Mo(110) at a terrace loading of 0.9 F/nm², etch step *MoF3 + *F → MoF4(g) (the Mo is an adatom, and takes F from the terrace), 1.12 nm² cell
functional: RPBE//r²SCAN+rVV10
remark: not checked against measurements; a structure isn't fully relaxed
reaction energy to the most stable adsorbed product state found: -0.28 eV

bare Ru(0001) surface, reaction [C2H5O]* + Ru(PhEt)(Et-chd) → [C2H5O]Ru(PhEt)* + Et-chd (Ru(PhEt)(Et-chd) = (1-ethyl-1,4-cyclohexadiene)(ethylbenzene)ruthenium) at a full inhibitor layer of ethanol (bound by EtOH → C2H5O* + ½ H2; 5.7 per nm²), less one molecule per cell,, 1.57 nm² cell
functional: r²SCAN+rVV10
remark: not checked against measurements; a spectator ligand has slipped on or left its metal
ΔEr for non-interacting reactants going to non-interacting products: -0.28 eV

NH₂/NH-terminated a-Si₃N₄ (4.3 NH₂ nm⁻², 4.3 NH nm⁻²), etch step (*N)3Si(NH2) + HCl(g) → (*N)2SiCl(NH2) + *NH (HCl breaking the Si-N back bond), at the Si that starts bonded to N at 1.72, N at 1.75, N at 1.77 and N at 1.77 Å, whose 1.77 Å bond breaks, 1.16 nm² cell
functional: r²SCAN+rVV10
remark: not checked against measurements; its edge-sharing tetrahedra may be unusually reactive; one patch of a glass that a learned potential made; one site of one small amorphous model; the surface is metastable, as it has a lower form
ΔE_rxn from isolated reactants to product: -0.45 eV

the reaction SiI3CH2CHCH2* → CH2CHCH2* + SiI3* on Si-terminated PtSi(011) (axes b < a < c)
functional: RPBE//rev-vdW-DF2
remark: not checked against measurements; a pose with a barely broken bond is lower
energy change of the surface reaction, each species adsorbed on its own: -0.59 eV

reaction Hacac* → acac* + H* on Sc/Si-terminated ScSi(010) (axes c < a < b), Hacac: acetylacetone (enol), acac: acetylacetonate
functional: optB88-vdW//rev-vdW-DF2
remark: not checked against measurements; the program warned about an electronic state
energy change of the surface reaction, each species adsorbed on its own: -0.82 eV

bond scission in Mo(HF)(NH)F₂* to give Mo(NH)F₂* and HF* on a β-Mo₂N(001) slab terminated by Mo and N atoms
functional: r²SCAN+rVV10//rev-vdW-DF2
remark: this method puts whole depositions too far uphill
energy change of the surface reaction, each species adsorbed on its own: -0.35 eV

bond scission of adsorbed HCOOH that gives CHOH* and O* on iridium (111)
functional: optB88-vdW//rev-vdW-DF2
remark: not checked against measurements
energy change of the surface reaction, each species adsorbed on its own: 0.16 eV

reaction Co(EtCp)* → Co(cyclo[C(CHCH3)CHCHCHCH])* + H* on Al/Co-terminated CoAl(110)
functional: optB88-vdW//rev-vdW-DF2
remark: this method puts whole depositions too far uphill; the program warned about an electronic state
energy change of the surface reaction, each species adsorbed on its own: 0.00 eV

bare W(110) surface, reaction SiMe(NMe2)3 → SiMe(NMe2)2* + NMe2* (SiMe(NMe2)3 = tris(dimethylamino)(methyl)silane), 1.13 nm² cell
functional: r²SCAN+rVV10
remark: not checked against measurements
ΔE_rxn (separated reactants → adsorbed products, surface annealed): -3.87 eV

amorphous SiO2 with 4.1 OH per nm², reaction O-H* + Ru(C6H6)(chd) → O-Ru(C6H6)(chd·H)* (Ru(C6H6)(chd) = (benzene)(1,3-cyclohexadiene)ruthenium), 1.45 nm² cell
functional: HSE06-D3(BJ)//r²SCAN+rVV10
remark: not checked against measurements; one patch of a glass that a learned potential made; the slab has a lower form
ΔE, separated reactants → adsorbed products: -1.33 eV

reaction Me-amd* → CH3NC(CH2)NCH3* + H* on Si-terminated MnP-type RhSi(011) (axes b < a < c), Me-amd: N,N'-dimethylacetamidinate
functional: optB88-vdW//rev-vdW-DF2
remark: not checked against measurements
energy change of the surface reaction, each species adsorbed on its own: 0.67 eV

elementary step CH₃CH₂CH₂CH₂* → CH₃CH₂CH₂CH* + H* on the Ru/Si-terminated (110) surface of RuSi in the CsCl structure type
functional: RPBE//rev-vdW-DF2
remark: not checked against measurements
energy change of the surface reaction, each species adsorbed on its own: 0.63 eV

bond scission of adsorbed CH₃NC that gives CH₂NC* and H* on rhodium (111)
functional: optB88-vdW//rev-vdW-DF2
remark: not checked against measurements
energy change of the surface reaction, each species adsorbed on its own: 0.24 eV

C₂H₅(a) → C₂H₄(a) + H(a) on Ti₅Si₃(0001)-Si/Ti
functional: r²SCAN+rVV10//rev-vdW-DF2
remark: not checked against measurements; run without spin, with rev-vdW-DF2's change with spin added; the program warned about an electronic state
energy change of the surface reaction, each species adsorbed on its own: -0.78 eV

amorphous SiO2 with one OH group to six Si (modelled as Si36O75H6), reaction Si-OH + H2O → Si-OH + H2O of one molecule with one Si-OH bond, mean over 3 typical bonds
functional: r²SCAN on r²SCAN+rVV10 geometries
remark: the same calculation in r2SCAN+rVV10 missed its lab check on reaction energies; the glass is a bond-switching model; an exchange, so it measures only a rearrangement of the glass
energy of reaction (referenced to the free gas and pristine glass, with the byproduct desorbed to the gas phase, negative when favorable): 0.00 eV

decomposition of adsorbed cyclo[CH(SiH₃)CHCHCHCH] to adsorbed cyclo[CH(SiH₂)CHCHCHCH] and adsorbed H on Si-terminated IrSi(011) (cell axes b < a < c)
functional: rev-vdW-DF2
remark: not checked against measurements
energy change of the surface reaction, each species adsorbed on its own: -1.43 eV